Computed values

HSE predicts that Al4MnPd3 in P4/mmm, tetragonal (remark: doubtful: it includes the strain energy of another functional's geometry) has a ΔE_f of -0.76 eV atom⁻¹.